Formula	System	Functional	Remark	Result
gas-phase dissociative ionization e⁻ + Pt(MeCp) → Pt + MeCp⁺ + 2 e⁻	-	ωB97M-V//ωB97X-D3(BJ)	not checked against measurements; a ground state's spin is unsure	thermodynamic energy threshold E_thr at 0 K 10.34 eV
Ga dangling bond with two As and one O back-bond near the Al2O3/cation-terminated In0.5Ga0.5As(001) interface	0.5 Å into the In0.5Ga0.5As from interface 2, the lower cation-terminated (001) face of In0.5Ga0.5As against Al2O3, total charge 0, reaction: Ga• + HCl → Ga-Cl + H	HISS + transition-state theory with a kT/h prefactor	one path at one site in one model; the dangling bond's spin starts on another atom; the released atom ends up bonded, not free; the products have a lower arrangement; not checked against measurements	log10 of the ZPE-corrected reverse rate constant in s⁻¹ at 125 °C -3.3; log10 of the ZPE-corrected reverse rate constant in s⁻¹ at 400 °C 3.6
vacant N site near the junction of Si2N2O with the (001) surface of Si	4.3 Å into the amorphous Si2N2O from interface 1, total charge +1, reaction: among the atoms of the N vacancy + H2, a step that breaks Si-Si and H-H and forms N-Si, Si-H, Si-H and Si-H	HISS	one path at one site in one model; the H2 is bound to the site; not checked against measurements	energy change of the reaction (products minus reactants) -1.09 eV
O_i in a-Ga-Zn-O (Ga:Zn = 1:1)	at a site where it rests at charge 0 as a peroxide ion, with O bonded to Zn at 1.99 Å, Ga at 2.01 Å, and O bonded to Ga at 1.89 Å	HSE	a learned potential made the glass; not checked against measurements, and a related check on crystals missed; the RPA puts such levels lower in energy; one site in one model; includes a lasting rearrangement of the glass	transition level ε(0/2-) measured down from the CBM 1.35 eV
gaseous MoMeCl4	name: tetrachloro(methyl)molybdenum	ωB97M-V//ωB97X-D3(BJ)	-	Mo 4d contribution to the orbital from which the electron is removed in vertical ionisation 64 %; Cl 3p contribution to the orbital from which the electron is removed in vertical ionisation 32 %; root-mean-square orbital radius r_rms of the electron removed by vertical ionization 1.7 angstrom
ScF3(100) at its sixfold site	reaction Sc* + 3 F* + CH4(g) → Sc vacancy + ScF2(CH3)(g) + HF(g) at a top Sc atom (originally bonded to 6 F), 1.62 nm² cell	ωB97M-V//r²SCAN+rVV10	r2SCAN+rVV10 missed its lab check on which materials etch; includes a rearrangement of the surface; the vacancy's form may be peculiar to r2SCAN+rVV10	overall energy of reaction per atom etched 7.16 eV
zircon (ZrSiO4)	W at an interstitial site	HSE	-	nearest-neighbour W–O distance, charge state -1 2.13 angstrom; nearest-neighbour W–O distance, charge state -2 2.14 angstrom; nearest-neighbour W–O distance, charge state -4 2.15 angstrom
amorphous In-Ga-Zn oxide (In:Ga:Zn = 5:1:6)	H atom (of a hydroxyl; nearest O at 0.971 and 2.42 Å; its O has In at 2.15 Å (which has 6 O), In at 2.19 Å (6 O), In at 2.37 Å (5 O)) at interstitial H (charge +1; as a hydroxyl; nearest metals In at 2.6 Å, In at 2.6 Å, In at 2.7 Å, In at 2.8 Å and Zn at 3.5 Å)	r²SCAN	such values missed their lab check, which had only other elements; a learned potential made the glass; includes a lasting rearrangement of the glass	NQCC C_Q for ²H 0.285 MHz; electric field gradient asymmetry parameter 0.01
amorphous InGaZnO4 generated with a cooling rate of 3 K/ps	O atom (bonded to 1 In and 2 Ga; 2.77 Å from the defect) at an O vacancy holding two H (charge +2; as one H on metal and a hydroxyl; the missing O was bonded to 1 In, 1 Ga and 2 Zn; nearest metals Ga at 1.9 Å, Zn at 2.1 Å, Zn at 2.5 Å, In at 2.6 Å and Ga at 3.5 Å)	r²SCAN	such values missed their lab check; a learned potential made the glass; includes a lasting rearrangement of the glass	oxygen-17 quadrupolar coupling C_Q 4.94 MHz; electric field gradient asymmetry parameter 0.78
the reaction PF* → F* + P* on Ru/Si-terminated CsCl-type RuSi(110)	-	RPBE//rev-vdW-DF2	-	activation energy (E_a) relative to the adsorbed reactant state 0.35 eV
Ga_Te defect in a free-standing 2H-MoTe2 monolayer	-	HSE	such sites, shapes and spins missed their lab check	nearest-neighbour Ga–Mo distance in charge state +1 2.45 angstrom; Bader charge of Ga for the defect in charge state +1 0.19 e; spin magnetic moment per supercell, charge state 0 1 Bohr magnetons; nearest-neighbour Ga–Mo distance in charge state 0 2.50 angstrom; Bader charge of Ga for the defect in charge state 0 0.20 e; spin magnetic moment per supercell, charge state -1 0.0 Bohr magnetons
a-Al2O3 (7.2 OH/nm²)	F atom (bonded to Ti; one of 3 alike) of intact adsorbed TiF4, coverage 0.90 per nm²	PBEsol ΔSCF on r²SCAN+rVV10 geometries	its lab check passed, but had no case like this; one small patch, and a learned potential made the glass; the surface is metastable, as it has a lower form; partly dissociated, with a bond stretched by over 18%; a bond of the surface opens	F 1s core ionization energy (relative to the vacuum level of the surface with no adsorbate, calibrated using one experimental peak) 689.19 eV